Calculated properties

Cr2CoNi6 (Fmmm) was studied in r²SCAN, where its μ_0M_s equals 0.51 T and its spin polarisation P(EF) equals -25 %.
Within r²SCAN, La4PdAg3 (Pmm2) is found to have a μ_0M_s of 0.032 T and a spin polarisation P(EF) of 5 %.
Within r²SCAN, VFe4Ir (F-43m) is found to have a μ_0M_s of 1.33 T and a spin polarisation P(EF) of -73 %.
Sc4CoIn3 (P4/mmm) was studied in r²SCAN, where its μ_0M_s equals 0.023 T and its spin polarisation P(EF) equals -15 %.